DFT results

When the Vac$_{\mathrm{Al}}$–Ga$_{\mathrm{Al}}$ center in wurtzite aluminum nitride (space group P6$_3$mc, #186) (charge -1, spin 1, about C1 symmetry, nucleus: Al with 4 N at 1.87 to 1.89 Å, 1.87 Å from the atom with the most spin) is calculated with PBEsol on HSE06 geometries, the ²⁷Al nuclear quadrupole coupling constant (NQCC) is 3.04 MHz and the N↑ − N↓ in the atom's Voronoi cell is 0.001 electrons.
We ran HSE06 on the Zr$_{\mathrm{Al}}$–Zr$_{\mathrm{Al}}$ center in alpha-alumina (space group R-3c, #167) (charge -1, spin 1/2, about Ci symmetry, nucleus: Al with 6 O at 1.74 to 2.05 Å, 3.33 Å from the atom with the most spin, mean of 2 alike) and found that its ²⁷Al nuclear quadrupole coupling constant (NQCC) is -10.2 MHz, its EFG asymmetry parameter η is 0.26, its N↑ − N↓ in the atom's Voronoi cell is 0.003 electrons, its s-orbital spin population in the atom's PAW sphere is 0.002 electrons, its spin-up minus spin-down p occupation in the atom's PAW sphere is 0.002 electrons and its d-orbital spin population in the atom's PAW sphere is 0.001 electrons.